Computed values

H diffusion along the fcc Rh Σ3[1-10](112) STGB by RPBE (remark: the same calculation in r2SCAN missed its lab check) → E_seg relative to the most stable bulk Rh site (negative = bound) -0.22 eV